Simulation summary

* CH<sub>3</sub>OH* dissociating to CH<sub>3</sub>O* + H* on Ru(0001) at 1.9 chd/nm², 1.59 nm² cell, chd: 1,3-cyclohexadiene: harmonic transition-state theory on RPBE//rev-vdW-DF2 (remark: any barrier to entering the layer is left out) log10(reaction probability per collision from the gas) at 300 °C, site blocking by the layer ignored -9.1
* Ir(CH<sub>2</sub>CHCH<sub>2</sub>)<sub>3</sub>(ads) → Ir(CH<sub>2</sub>CHCH<sub>2</sub>)<sub>2</sub>(CH<sub>2</sub>CHCH)(ads) + H(ads) on Ir(111) at a CO precoverage of 5.6 nm⁻², slab area 1.61 × 10⁻¹⁴ cm² per cell: harmonic transition-state theory on r2SCAN+rVV10//rev-vdW-DF2 (remark: the same calculation in rev-vdW-DF2 missed its lab check on clean surfaces' barriers; the barrier may be too high, as the path starts above the reactants' lowest state; any barrier to entering the layer is left out; may be too fast, as any rise to the separated fragments isn't counted) log10(reaction probability per collision from the gas) at 300 °C, site blocking by the layer ignored 0.0